Calculated properties

Formula, Symmetry, System, Method, Remark, Result
Ge2SSe, -, sheet, DFT-LDA, -, calculated direct band gap 1.052 eV
MgLaLuO4, No. 39, at 2 GPa, AM05, -, electron effective mass 1.23 m₀
eta-AuSn4, No. 68, +5.4% shear strain between [001] and [100], DFT (r2SCAN), -, calculated band gap Eg 0.00 eV
FeZnSn2O6, No. 146, -, DFT (PBEsol), -, calculated band gap Eg 0.00 eV
CaIrPb2, No. 63, +1% biaxial strain in the (001) plane, SG4, -, DOS near EF (about ±0.2 eV) 0.520 states/eV per atom
Zn2PN3, Cmc21, +2.4% uniaxial strain along [100], hybrid DFT (HSE06), -, V/N 10.6 Å³/atom
CsSrSb, No. 194, -, DFT (PBEsol), -, Debye temperature from elastic wave velocities 186.0 K
Ti3Co2Si3, No. 63, +2.4% uniaxial strain along [010], DFT (PBEsol), -, V/N 13.4 Å³/atom
Zn2Pb3SnS6, No. 156, -, hybrid DFT (HSE06), doubtful: it includes the strain energy of another functional's geometry, formation energy per atom -0.46 eV/atom
Ti3VRu2Si4, Amm2, -, DFT (r2SCAN), -, a 3.830 Å; lattice parameter b 8.739 Å; lattice constant c 8.572 Å; D_calc 5.891 g cm⁻³; mean nearest-neighbour distance 2.440 Å; minimum distance from V to its nearest neighbors 2.520 Å
Fe2PdNi5, No. 55, -0.5% biaxial strain in the (001) plane, DFT (PBEsol), -, a 5.018 Å; lattice parameter b 10.02 Å; lattice constant c 3.555 Å; D_calc 9.506 g cm⁻³; mean nearest-neighbour distance 2.442 Å; minimum distance from Fe to its nearest neighbors 2.418 Å
ordered Hf0.75Zr0.25O2, No. 121, -1% biaxial strain in the (001) plane, DFT (r2SCAN), -, electron effective mass 0.95 m₀